Pt2Co3Fe3 (space group P4mm, No. 99); EAM (force field) (remark: doubtful: it relaxed to a cell whose proportions differ from the given one's by over 8%); elastic constant C44 109.9 GPa; Poisson's ratio (Hill average) 0.371; longitudinal speed of sound in a polycrystal 4.714 km/s; transverse speed of sound in a polycrystal 2.132 km/s; elastic Debye temperature 313.7 K
SnZrHfO6 (space group I4mm, No. 107); MACE-MPA-0 (machine-learned potential); elastic constant C44 33.90 GPa; Poisson's ratio (Hill average) 0.340; longitudinal speed of sound in a polycrystal 6.611 km/s; transverse speed of sound in a polycrystal 3.259 km/s; elastic Debye temperature 487.3 K
Sc5CN4 (space group I4/m, No. 87); PET-OMAD-S (machine-learned potential); elastic constant C44 129.7 GPa; Poisson's ratio (Hill average) 0.215; longitudinal speed of sound in a polycrystal 9.317 km/s; transverse speed of sound in a polycrystal 5.614 km/s; elastic Debye temperature 822.1 K
Bi8Te3 (space group R-3m, No. 166); SevenNet-0+D3(BJ) (machine-learned potential); elastic constant C44 25.82 GPa; Poisson's ratio (Hill average) 0.354; longitudinal speed of sound in a polycrystal 2.584 km/s; transverse speed of sound in a polycrystal 1.227 km/s; elastic Debye temperature 126.8 K
V2ZrN (space group P4/nmm, No. 129); PET-OMat-S (machine-learned potential); elastic constant C44 46.18 GPa; Poisson's ratio (Hill average) 0.327
NiFe4 (space group I4/m, No. 87); EAM (force field); elastic constant C44 112.1 GPa; Poisson's ratio (Hill average) 0.318; longitudinal speed of sound in a polycrystal 5.605 km/s; transverse speed of sound in a polycrystal 2.898 km/s; elastic Debye temperature 425.8 K
Ca3AsBrCl2 (space group P4/mmm, No. 123); PET-MAD-S 1.6+D3(BJ) (machine-learned potential); elastic constant C44 21.14 GPa; Poisson's ratio (Hill average) 0.213; longitudinal speed of sound in a polycrystal 5.072 km/s; transverse speed of sound in a polycrystal 3.062 km/s; elastic Debye temperature 334.1 K
TaRh4Al5 (space group P4/mmm); PET-OMAD-S (machine-learned potential); elastic constant C44 116.8 GPa; Poisson's ratio (Hill average) 0.278; longitudinal speed of sound in a polycrystal 5.954 km/s; transverse speed of sound in a polycrystal 3.302 km/s; elastic Debye temperature 457.1 K
BaSr4O5 (space group I4/m, No. 87); rigid-ion Morse (force field); elastic constant C44 25.23 GPa; Poisson's ratio (Hill average) 0.272; longitudinal speed of sound in a polycrystal 4.792 km/s; transverse speed of sound in a polycrystal 2.683 km/s; elastic Debye temperature 340.7 K
Cd6S5Te (space group R3, No. 146); PET-OMat-S (machine-learned potential); elastic constant C44 13.98 GPa; Poisson's ratio (Hill average) 0.352; longitudinal speed of sound in a polycrystal 3.829 km/s; transverse speed of sound in a polycrystal 1.831 km/s; elastic Debye temperature 202.7 K
W4NiRhAl6 (space group P-3m1); PET-OMat-S (machine-learned potential); elastic constant C44 75.67 GPa; Poisson's ratio (Hill average) 0.275; longitudinal speed of sound in a polycrystal 5.473 km/s; transverse speed of sound in a polycrystal 3.050 km/s; elastic Debye temperature 416.6 K
ZrCaSeO6 (space group P312, No. 149), at the lattice parameters of CaZrTeO6; PET-OMat-S (machine-learned potential); elastic constant C44 24.02 GPa; Poisson's ratio (Hill average) 0.275; longitudinal speed of sound in a polycrystal 5.480 km/s; transverse speed of sound in a polycrystal 3.051 km/s; elastic Debye temperature 418.0 K